{"formula": "orthorhombic Ag₃In₃SnSb (silver indium tin antimonide)", "sg": "Pmm2, orthorhombic", "xc": "PBEsol", "remark": "doubtful: the k-mesh, or the interpolation on it, may be too coarse", "DOS near EF (about ±0.2 eV) [states/eV per atom]": 0.370}
{"formula": "rhombohedral PtNiCu₃ intermetallic", "sg": "R3m, rhombohedral", "xc": "PET-OMat-S (machine-learned potential)", "mean atomic volume [Å3/atom]": 12.6}